Computed values

Calculations on SiMe2(NMe2)2 adsorbed on bare wurtzite ZnO(10-10) (molecular adsorption, coverage 0.75 nm⁻²) with r²SCAN+rVV10 yield a min. d(N–Zn), adsorbate N to surface Zn of 2.15 Å, a largest-magnitude change in Si-N bond length on adsorption (signed) of 0.078 Å, a largest-magnitude change in C-N bond length on adsorption (signed) of 0.045 Å and a largest-magnitude change in Si-C bond length on adsorption (signed) of -0.023 Å.